Crystal, System, Theory, Average Ru–C bond length [angstrom], Closest approach of oxygen and hydrogen atoms in different molecules [angstrom], Closest approach of hydrogen atoms in different molecules [angstrom], Closest approach of carbon and hydrogen atoms in different molecules [angstrom]
solid Ru(C17H29)(CO)2H (C17H29 has SMILES CC(C)c1c[c-](C(C)C)c(C(C)C)c1C(C)C), "molecular crystal, space group C2/c, 4 formula units per primitive cell, an ordered model of a disordered crystal", rev-vdW-DF2, 2.162, 2.51, 2.23, 2.91